Simulation summary

Compound	Symmetry	Case	Method	Remark	Result
niobium diselenide (NbSe2)	P63/mmc, hexagonal	nanosheet, 3 layers	PBE+D3(BJ)	-	WF 5.0 eV
Ag3AsSe4	I-42m, tetragonal	Ag-site Hg (site 1 of 2), 1 in 12	DFT (r2SCAN)	-	substitutional energy 0.2 eV
(010) C3Cd2MgN6 surface	C2/m, monoclinic	10.3 Å film	DFT (LDA)	-	E_vac − E_VBM 5.3 eV
WMoPt3Al7	P312	-	MS2	doubtful: it includes the strain energy of another functional's geometry	formation energy per atom -0.4 eV per atom
K2MnTe2	Ibam, orthorhombic	-	hybrid DFT (HSE06)	-	theoretical electronic band gap 2.6 eV
tantalum disulfide (TaS2)	R-3m, rhombohedral	-	optB88-vdW	-	theoretical electronic band gap 0.0 eV
GaAlAs2	P3m1	(11-20) surface, 6.0 Å film	DFT-PBE	-	E_vac − E_VBM 5.4 eV
NaFeAs	-	(100) film, about 8 Å thick (on the ordered crystal's own axes), with Ga for the outermost As	DFT-PBE	-	DOS near EF (about ±0.2 eV) 0.763 states/eV per atom; spin polarisation near the Fermi level -26.74 %; maximum site-projected spin moment 2.323 μ_B